Compound & Space group & Case & Theory & Remark & Result \\
\hline
a free-standing (111) film of 5 cation layers cut from monoclinic (P21/c) ZrO2 & - & with 1 × (O added as a peroxide) on each face per 49 Å² cell & r2SCAN+rVV10 & not checked against measurements & interlayer spacing between cation layers 1 and 2 (numbered from the surface, averaged over both faces) 2.832 Å; interlayer spacing between cation layers 2 and 3 (numbered from the surface, averaged over both faces) 2.850 Å \\
two-atom system of uncharged Mg and Si in free space & - & lowest electronic state found, unrestricted calculation & scalar-relativistic Hartree-Fock & unlike r2SCAN's & net number of unpaired electrons at 0.125 Å 0.00; net number of unpaired electrons at 0.15 Å 0.00; net number of unpaired electrons at 0.7 Å 2 \\
SnS-type SnSe monolayer & - & at -4% biaxial strain, in a form with the cell's two metals shifted opposite ways, on the polar form's lattice & r2SCAN+rVV10 & not checked against measurements & E − E_polar 21.27 meV per 4-atom cell \\
perovskite SrHfO₃ with 1 Y and 1 Nb both substituting for Hf per 8 formula units & - & most stable configuration found, fully relaxed, P-1 symmetry, pseudocubic a ≤ b ≤ c & PBEsol & the same calculation in PBEsol on the r2SCAN+rVV10 structure missed its lab check & ε_∞ along a 4.51; electronic dielectric constant ε_∞ along b 4.55; high-frequency dielectric constant along c 4.51 \\
the gas-phase dissociative ionization e⁻ + BH(NMe3) → BH + NMe3⁺ + 2 e⁻ & - & - & B2GP-PLYP-D3(BJ)//ωB97X-D3(BJ) & not checked against measurements; a ground state's spin is unsure & thermochemical threshold at 0 K 8.77 eV \\
two-atom system of uncharged B and Tc in free space & - & lowest electronic state found, relative to the separated-atom limit & scalar-relativistic CCSD(T) & not checked against measurements & interatomic potential energy U(r) at r = 0.9 Å 54.85 eV; interatomic potential energy U(r) at r = 1 Å 31.62 eV; interatomic potential energy U(r) at r = 1.1 Å 16.88 eV; interatomic potential energy U(r) at r = 1.2 Å 8.026 eV; interatomic potential energy U(r) at r = 1.3 Å 2.723 eV; interatomic potential energy U(r) at r = 1.4 Å -0.421 eV \\
RuSi & Pm-3m & O trapped at a vacancy of Ru, O next to 2 Si and 1 Ru, including the vacancy's formation, O taken from H2O with release of H2, removed Ru referred to the pure element & PBEsol on rescaled r2SCAN geometries & not checked against measurements & solution energy E_sol excluding zero-point energy 3.73 eV; dissolution energy with r2SCAN zero-point correction 3.52 eV \\
bare Ru(0001) surface & - & reaction Ru(chd)(CO)3 → Ru(chd)(CO)2* + CO* (Ru(chd)(CO)3 = tricarbonyl(1,3-cyclohexadiene)ruthenium) at a full inhibitor layer of trimethoxy(propyl)silane (bound by Si(nPr)(OMe)3 → SiC6H15O3* + ½ H2; 1.9 per nm²), simulation cell cross-section 1.57 nm² & r2SCAN+rVV10 & not checked against measurements; the inhibitors move aside, over an unknown barrier & reaction energy with the products still adsorbed, referenced to the separated reactants -2.53 eV \\
rhombohedral barium titanate & R3m & germanium atom occupying a titanium lattice site & r²SCAN & - & Q_Bader(Ge), q = +2 2.52 e; Q_Bader(Ge), q = 0 2.46 e \\
gas-phase reaction B(nPr)Cl2 → BHCl2 + propene & - & - & ωB97M(2)//PBE0-D3(BJ) & the same calculation in ωB97M-V missed its lab check & Δ‡H at 298 K (one step) 160.8 kJ/mol \\
Mo (molybdenum) & Im-3m & step edge parallel to [0-11] (vicinal tilt toward (100)) between (211) terraces, obtained from the unreconstructed stepped (411) surface with single-layer steps and 4.5 Å terraces & LDA on rescaled PBEsol geometries & such dipoles came out smaller than the few measured ones & electric dipole moment of one repeat length of step (positive for work function change ΔΦ < 0) 0.138 D \\
α-cristobalite SiO2(101) with 4.9 single silanols per nm² & - & reaction O-SiMe3* + Si2Cl6 → O-Si(SiCl3)Cl2* + SiMe3Cl (inhibitor's displacement; following O-H* + SiMe3(NMe2) → O-SiMe3* + HNMe2; the grafted Si is bonded to one O of the surface; SiCl3 = trichlorosilyl), 1.63 nm² cell & RPBE//r2SCAN+rVV10 & not checked against measurements & ΔE‡ (from the adsorbed state) 3.64 eV; saddle-point energy relative to the separated reactants 4.15 eV; energy barrier of the reverse surface reaction, from adsorbed products 3.89 eV; energetic span δE, max(E_j − E_i) with state j after state i, desorption included 4.15 eV \\
Br_Co in CoSi₂(110) (Co/Si-terminated, site depth 1.9 Å) & - & - & BEEF-vdW on rescaled rev-vdW-DF2 geometries & the same calculation in rev-vdW-DF2 missed its lab check on pure metals; metastable, as the impurity lies over 1 eV lower away from the site & substitutional defect formation energy E_f (Br source: gaseous HBr − ½ H₂, Co sink: ferromagnetic solid Co) 3.85 eV; E_segr from a like site at 3.8 Å depth to this site (negative if exothermic) -0.53 eV \\
adsorbed O atom on Rh(111) in the presence of preadsorbed ethylcyclopentadienyl (1.9 nm⁻²) & - & cell cross-section 1.57 nm^2 & rev-vdW-DF2 & this method missed its lab check on clean surfaces & formation energy relative to H₂O(g) and H₂(g) 0.26 eV \\
the gas-phase dissociation TaHF4⁺ (rearranged) → TaHF3⁺ + F & - & - & ωB97M-V//ωB97X-D3(BJ) & not checked against measurements & ΔE of dissociation at 0 K 3.57 eV \\
4H-SiC & P63mc & W on Si's site, 4H polytype, charge -1, spin 3/2, on the hexagonal site of Si, about C3v symmetry, nucleus: Si with 4 C at 1.85 to 1.90 Å, 3.11 Å from the atom with the most spin, mean of 6 alike & DD-PBE0 on HSE06 geometries & the isotropic part lacks core polarization & A_iso(²⁹Si) -17.1 MHz; anisotropic part b of the silicon-29 hyperfine interaction (where A∥ = a + 2b) -0.88 MHz \\
bare germanium (100) with p(2×2) dimer buckling & - & one impact of a neutral 25 eV Ar atom, incident along the normal, on a line that passes 0.78 Å from Ge 3.0 Å below the top and 1.28 Å from Ge 4.4 Å below the top, slab at 0 K & r2SCAN molecular dynamics & not checked against measurements; a longer run might end differently; one trajectory, not a mean & number of substrate bonds left broken 0.00 \\
hydroxylated α-Al2O3(0001), with 15.3 bridging OH per nm² & - & reaction O-HfCl3* + H2O → O-HfCl2(OH)* + HCl (co-reactant's ligand exchange; following O-H* + HfCl4 → O-HfCl3* + HCl; the grafted Hf is bonded to one O and two OH of the surface), 1.37 nm² cell & HSE06-D3(BJ)//r2SCAN+rVV10 & not checked against measurements & adsorption energy prior to reaction, negative for binding -0.74 eV; overall reaction energy, from separated reactants to separated products 0.48 eV; energy of the adsorbed products relative to the separated reactants, before desorption -0.09 eV; E_des of the gaseous product 0.56 eV \\
the gas-phase ligand exchange ScCp3 + Al(CH3)3 → Sc(CH3)Cp2 + Al(CH3)2Cp & - & - & ωB97X-D3(BJ) & - & length of the reacting Sc–C bond in the first reactant 2.51 Å; Mayer bond order (MBO) of the reactive Sc–C bond in the first reactant 1.66; Sc Hirshfeld charge (first reactant) 0.43 e; length of the reacting Al–C bond in the second reactant 1.96 Å; MBO of the reacting Al–C bond in reactant 2 1.05; aluminum partial charge in reactant 2 (Hirshfeld scheme) 0.59 e \\
gaseous IrI2 & - & name: iridium diiodide & ωB97M-V without VV10//ωB97X-D3(BJ) & not checked against measurements & mean static electronic polarisability 18.3 Å^3 \\
CsCl-type NiAl(110) / CsCl-type IrAl(110) junction & - & stacking listed from the bottom, up to 2.3% strain, close-packed rows aligned & LAK + Landauer transport & the same calculation in r2SCAN missed its lab check on sharp joins of pure metals; an idealized interface & RA 4.69 fΩ m²; ⟨R⟩ for electrons incident from the bottom NiAl 85.4 %; mean reflection probability, electrons incident from upper IrAl 52.2 %; Landauer conductance per unit area 0.1465 ×10¹⁵ S/m² \\
an adatom of Al on free-standing monolayer InSe & - & - & r2SCAN+rVV10 & such values missed their lab check & (+/2+) CTL above the VBM -0.30 eV; (+/2+) CTL below the CBM 2.37 eV; (+2/+1) charge transition level relative to the vacuum level -6.57 eV \\
one vanadium atom on an unsupported 1H-MoS₂ monolayer with two neighbouring columns of sulfur removed & - & - & rev-vdW-DF2 on r2SCAN+rVV10 geometries & not checked against measurements; a trap on the path costs more to leave; assumes that the spin changes freely; leaving the opening costs more & penetration barrier through the sheet from the landing site 1.56 eV \\
otherwise clean Si(001)-2×1, with one Sn atom just under the site & - & reaction H* + H* → H2(g) (recombinative desorption) at the two atoms of one dimer (Si-H and Si-H), 2.36 nm² cell & rev-vdW-DF2//r2SCAN+rVV10 & not checked against measurements & ΔE_rxn (separated products) 1.78 eV; reaction energy to the adsorbed products, before desorption 1.72 eV; E_des of the gaseous product 0.06 eV \\
amorphous GaZnO_x (Ga/Zn = 1/1) & - & O atom (bonded to 1 Ga and 3 Zn; 3.53 Å from the defect) at interstitial H (charge -1; as a hydroxyl; nearest metals Zn at 2.5 Å, Ga at 2.6 Å, Zn at 2.6 Å, Zn at 2.6 Å and Zn at 2.6 Å) & HSE06 on r2SCAN geometries & such values missed their lab check; a learned potential made the glass; it may ionize in a larger cell; metals trap two of the electrons, and in HSE06 such forms are almost never as stable as charge +1; includes a lasting rearrangement of the glass & ¹⁷O C_Q 3.61 MHz \\
substitutional N on the O site in amorphous Ga-Zn-O (Ga:Zn = 2:1) & - & at an O site with original Ga–O bond lengths of 1.85, 1.90 and 1.90 Å, E_F at the CBM, referenced to ½N₂ and ½O₂ & HSE06 & a learned potential made the glass; not checked against measurements, and a related check on crystals missed; a single hole may be bound too weakly; one site in one model & energy of formation for charge state 0 4.43 eV \\
gaseous Ge(NMe2) & - & name: (dimethylamido)germanium & ωB97M-V without VV10//ωB97X-D3(BJ) & - & permanent dipole moment (PDM) 1.52 D \\
the reaction Al(C2H5)Cl* → AlCl* + C2H5* on Al-terminated Al3Ta(110) & - & - & r2SCAN+rVV10//rev-vdW-DF2 & the same calculation in rev-vdW-DF2 missed its lab check; no saddle, and the path may rise further; the top lies below the separated reactants or products & energy barrier of the proposed pathway from the adsorbed reactant 0.61 eV \\
gaseous BH(OH) & - & name: hydrido(hydroxo)boron & binary-encounter-Bethe (BEB) theory on Hartree-Fock orbitals with an ωB97M-V threshold & not checked against measurements & σ_ion (total, electron impact, 70 eV) 4.07 Å²; σ_ion (total, electron impact, 100 eV) 4.01 Å²; σ_ion (total, electron impact, 200 eV) 3.25 Å²; σ_ion (total, electron impact, 500 eV) 1.95 Å²; σ_ion (total, electron impact, 1000 eV) 1.20 Å² \\
clean (100) face of silicon with p(2×2)-ordered buckled dimers & - & band of the antisymmetric deformation of CH3 bonded to Si (mixed with the umbrella of CH3 bonded to N; 6 modes per cell) at the reacting site after the step SiMe3(NMe2) → SiMe3* + NMe2*, supercell cross-section 1.2 nm² & PBEsol & not checked against measurements; the product may have lower forms; rough, from few k-points & IR intensity per cell summed over both in-plane directions 64 km/mol \\
gas-phase reaction BiH2(OiPr) → BiH2(OH) + propene & - & - & PBE0-D3(BJ) & - & imaginary frequency of the transition state (absolute value) 1270 cm-1; length of the C-H bond being cleaved at the first-order saddle point 1.589 Å; length of the O-C bond being cleaved at the first-order saddle point 1.659 Å; O-H distance of the forming bond at the TS 1.110 Å \\
two-atom system of uncharged S and As in free space & - & lowest electronic state identified & scalar-relativistic r2SCAN & - & E(HOMO) at a distance of 0.5 Å -2.37 eV; E(HOMO) at a distance of 0.6 Å -2.93 eV; E(HOMO) at a distance of 0.7 Å -2.48 eV; E(HOMO) at a distance of 0.8 Å -2.40 eV; E(HOMO) at a distance of 0.9 Å -2.43 eV; E(HOMO) at a distance of 1 Å -2.49 eV \\